DFT results

r2SCAN gives tetragonal TiNbMn2Co4 [P4/mmm, No. 123] a calculated density of 7.82 g/cm³, an E_compound − E_competing phases of 7 meV per atom, an energy of cohesion of 4.86 eV per atom and a DOS at E_F of 0.47 per eV per atom.
r2SCAN+rVV10 gives monoclinic Cs2TeSeS [Cc, No. 9] a calculated density of 4.52 g/cm³, an E_compound − E_competing phases of 2 meV per atom and an energy of cohesion of 3.01 eV per atom.